DFT results

Compound  Space group  Functional  Formation enthalpy [eV/atom]
HgZnBeCdTe4  I-4  PBEsol  -0.3